Computed values

- beta-Si3N4 (P63/m), vacancy of Si, in its lowest form at each charge: r2SCAN (remark: not checked against measurements) relaxation volume in charge state -1 with the Fermi level at the valence band maximum -1.3 Å³, defect relaxation volume in charge state -1 at EF = E_CBM -3.6 Å³